| formula | symmetry | functional | remark | result | observed |
|---|---|---|---|---|---|
| Ir2Zn11 | I-43m | optB88-vdW//rev-vdW-DF2 | not checked against measurements | enthalpy of formation -0.18 eV/atom | - |
| Pd5Al3 | Pbam | optB88-vdW//rev-vdW-DF2 | counts from a falsely ferromagnetic state of an element | enthalpy of formation -0.84 eV/atom | - |
| Mn5Si3-type pentatitanium trisilicide | - | RPBE//rev-vdW-DF2 | - | enthalpy of formation -0.75 eV/atom | formation enthalpy -579 kJ/mol (hexagonal) |
| MoOBr3 | P21/c | RPBE//rev-vdW-DF2 | not checked against measurements; open d shells are described poorly without a U | enthalpy of formation (from solid Mo and O₂ gas and Br₂ gas) -0.89 eV/atom | - |